With PBEsol+DMFT, we obtain for a neutral Cu vacancy in TiCu2Al (P63/mmc) (32-atom cell) a largest lasting moment of a d shell in the paramagnet of 0.190 μB and a largest instantaneous moment of a d shell of 1.677 μB. Calculations on a (0001)-oriented surface of Bi2Sn2Ca (R-3m) (8.9 Å thick film) with GGA-PBEsol yield an electron affinity of 3.71 eV. Calculations on a Cl-for-P substitution (6-fold site) in WP2 (tungsten diphosphide) (C2/m) (sublattice concentration 1/24) with GGA-PBEsol yield a density of states within about 0.4 eV of the Fermi level of 0.367 states/eV per atom. With r²SCAN, we obtain for the (110) surface of Ba4Mg5La (P4/mmm) (11.8 Å film) a surface energy of 0.48 J/m2. With DD-RSH-CAM, we obtain for CuRb2Br3 (Pnma) a calculated widest gap near the Fermi level of 5.928 eV and a calculated gap between filled and empty levels of 5.928 eV. With GGA-PBEsol, we obtain for a neutral As monovacancy in ordered In0.5Ga0.5P0.75As0.25 (Fmm2) (supercell of 32 atoms) (remark: doubtful: the moment doesn't fit the electron count, so bands are partly filled on this k-mesh) a net spin moment of the cell of 0.776 μB and a largest spin moment on one atom of 0.072 μB. Calculations on an In-for-Ga substitution in GaPd2La (R-3m) (sublattice concentration 1/8) with r²SCAN+SOC yield a density of states within about 0.4 eV of the Fermi level of 0.527 states/eV per atom. Calculations on a (101)-oriented surface of CoCeSb2 (P4/nmm) (7.8 Å thick film) with r²SCAN+SOC (remark: doubtful: it includes the strain energy of another functional's geometry) yield a surface energy of 0.84 J/m2. With HSE, we obtain for an Ag-for-Cu substitution (site 2 of 2) in CuTa2O6 (copper(II) tantalate) (Immm) (sublattice concentration 1/4) (remark: doubtful: it includes the strain energy of another functional's geometry) a substitution energy of 1.89 eV. Calculations on a sheet of HfPt4S4Se6 (Cm) (1 layer) with HSE06+D3(BJ) yield a calculated smallest direct gap of 1.536 eV. With LDA, we obtain for a (001) film of TiTaSn (about 7 Å thick, with Al for the outermost Sn) a density of states within about 0.2 eV of the Fermi level of 1.442 states/eV per atom. With HSE, we obtain for a neutral Pd vacancy (site 4 of 5) in NbPd12Sn3 (P4/mmm) (32-atom cell, from the pure elements) (remark: doubtful: it includes the strain energy of another functional's geometry) a formation energy of 2.16 eV. Calculations on GaSc4C2Sb (P-6m2) with r²SCAN+SOC yield a density of states within about 0.2 eV of the Fermi level of 0.253 states/eV per atom. With rev-vdW-DF2, we obtain for SnTa5 (Cmmm) a density of states within about 0.2 eV of the Fermi level of 0.741 states/eV per atom. Calculations on a Ti-for-Cu substitution (site 2 of 2) in kesterite ZnCu2GeTe4 (sublattice concentration 1/8) with HSE yield a calculated gap between filled and empty levels of 0.000 eV. Calculations on the (101) surface of Ba2La4As3N2 (I4/mmm) (4.8 Å film) with r²SCAN yield a surface energy of 0.59 J/m2. Calculations on a (100)-oriented surface of Ta2HfN (P4/nmm) (4.9 Å thick film) with PET-OMAD-S (machine-learned potential) yield a surface energy of 2.58 J/m2. With HISS, we obtain for an atomically thin sheet of PtS2Cl2 (C2/m) (layer number N = 1) a calculated smallest direct gap of 1.792 eV. With HSE, we obtain for a (001)-oriented surface of Sn2Lu (Cmcm) (8.5 Å thick film) a work function of 3.99 eV. With GGA-PBEsol, we obtain for ordered Hg0.5Zn0.5S (I-42d) a hole mass (harmonic mean over directions) of 0.212 m_e, a shear modulus (Hill average) of 24.03 GPa, a Young's modulus (Hill average) of 64.61 GPa, an elastic constant C11 of 88.96 GPa, an elastic constant C12 of 60.73 GPa and an elastic constant C13 of 59.53 GPa. Calculations on F substituting for O (3-fold site) in CsOsNO3 (Pnma) (1 in 12) with r²SCAN (remark: doubtful) yield a largest spin moment on one atom of 0.308 μB. Calculations on PtPd4Yb (Cmmm) with SevenNet-0 (machine-learned potential) yield a formation energy of -0.48 eV/atom. Calculations on a (010)-oriented surface of FrAsH (C2/m) (5.7 Å thick film) with r²SCAN yield an electron affinity of 0.73 eV. With r²SCAN, we obtain for an Ag-for-Ti substitution (6-fold site) in NiTi2 (Fd-3m) (sublattice concentration 1/16) a lattice constant a of 11.25 Å, a mean distance from the doped site to its 6 nearest neighbours of 2.557 Å and a change in volume per atom of 0.176 %. With HSEsol, we obtain for a (100)-oriented surface of CdBa2Sb2 (Cmc21) (7.3 Å thick film) a calculated band gap of 0.83 eV. Calculations on a (11-20) film of AuBi2As (about 10 Å thick (on the ordered crystal's own axes)) with HSE yield a calculated band gap of 0.00 eV. With r²SCAN+SOC, we obtain for a (001)-oriented surface of Rh2Ta (I41/amd) (17.9 Å thick film) (remark: doubtful: it includes the strain energy of another functional's geometry) a surface energy of 2.81 J/m2. With GGA-PBEsol, we obtain for the (010) surface of La3FeC3 (Cmcm) (10.6 Å film) a work function of 2.22 eV. Calculations on a Ti-for-vanadium substitution (site 1 of 2) in ordered Ta1.5Nb0.5VC3 (P4mm) (sublattice concentration 1/8) with r²SCAN yield a density of states within about 0.4 eV of the Fermi level of 0.392 states/eV per atom. Calculations on CoRu3Ag6Cu6 (Pm) with HSE (remark: doubtful: it includes the strain energy of another functional's geometry) yield a formation energy of 0.26 eV/atom. With HSE12s, we obtain for a (100)-oriented surface of ordered In0.6Al0.4Sb (I-4m2) (9.0 Å thick film) an electron affinity of 3.82 eV. Calculations on ordered Ba0.5Ca1.5PdO3 (C2) with r²SCAN yield a volume of 14.4 Å³/atom.